Computed values

Calculations on an unsupported (111) nanosheet comprising 6 cationic layers of orthorhombic Pca21-ZrO2 (polar axis along c, 1×2 supercell (92 Å²) with 2 OH⁻ adsorbed on the positive surface and 2 H⁺ on the negative, 1 Si substituting for Zr in the negative surface's outermost cation layer) with r²SCAN on r²SCAN+rVV10 geometries (remark: the same calculation in r2SCAN+rVV10 missed its lab check) yield a silicon segregation energy ΔE_seg (zero at the film center, negative = more stable) of -1.547 eV per Si.

With r²SCAN on r²SCAN+rVV10 geometries, we obtain for an unsupported (111) nanosheet comprising 6 cationic layers of orthorhombic Pca21-HfO2 (polar axis c, with 1 × (OH⁻ added on the positive face and H⁺ added on the negative face), doped with 1 Si for Hf per 45 Å² cell, dopants in the outermost cation layer at the polarization's positive face) (remark: the same calculation in r2SCAN+rVV10 missed its lab check) a silicon segregation energy ΔE_seg (zero at the film center, negative = more stable) of -1.326 eV per Si.